When PuAcLi2F8 (I-4) is calculated with r2SCAN+U, the magnetisation is 0.35 T.
We ran r2SCAN+U on PuMgCa2O6 (P2_1/c) and found that its magnetisation is 0.18 T.
We ran DFT-r2SCAN on AcNpN2F (P4/nmm) and found that its magnetisation is 0.42 T and its spin polarisation at Fermi level is 72 %.
We ran r2SCAN+U on RhFeSr3O6 (R-3c) and found that its magnetisation is 0.40 T.
When InZn2Ba4 (R-3m) is calculated with DFT-r2SCAN, the magnetisation is 0.025 T and the spin polarisation at Fermi level is 31 %.
When MnNaF4 (P2_1/c) is calculated with r2SCAN+U, the magnetisation is 0.60 T.
When Co5TaSc2B2 (P4/mbm) is calculated with DFT-r2SCAN, the magnetisation is 0.11 T and the spin polarisation at Fermi level is 39 %.
We ran DFT-r2SCAN on FeIr2Al3 (P4/mmm) and found that its magnetisation is 0.017 T and its spin polarisation at Fermi level is -25 %.